Computed values

BaNb2O6 (C2/m), -0.8% uniaxial strain along [001] by HISS+SOC => lowest ω_opt(Γ) (< 0 if imaginary) 88.81 cm-1